Simulation summary

Ta₃HoO₉(102̄) surface in P2₁/m, #11; r2SCAN (remark: 4f levels left out); ionization potential (IP): 7.2 eV